First-principles data

- amorphous InGaZnO4, reaction Zn-O + H2O → Zn-OH + H-O of one molecule with one Zn-O bond, at one 1.97 Å bond picked for a low transition state, with the attacked Zn bonded to 4 O, and the leaving O to 2 Zn and 2 In at angles of 84°, 113° and 166° to the bond, at the transition state: r2SCAN+rVV10 (remark: a learned potential made the glass; other bonds change too; the attacked bond doesn't fully break) wavenumber of the imaginary mode with the remaining glass immobilised 64 cm⁻¹, Zn–O distance (attacked atom to leaving atom) 2.46 Å, d(Zn–O) between the attacked atom and the O from the molecule 2.22 Å, distance of the transferred hydrogen atom from the molecule's oxygen atom 1.12 Å, internuclear distance r from the migrating H to the leaving-group O 1.34 Å
- Ru(0001)-(2×2) with 0.25 ML of O in hcp sites, N atom (bonded to 2 C and Si; one of 3 alike) of intact adsorbed SiH(NMe2)3, coverage 0.99 per nm²: r2SCAN on r2SCAN+rVV10 geometries (remark: at best metastable, as a reacted form is lower) Bader charge on N in the ground state -1.57 e, Bader charge of N with the core hole (hole charge included) -1.34 e, Bader electrons gained by the adsorbate upon core-hole creation (overestimates the charge transfer) 0.50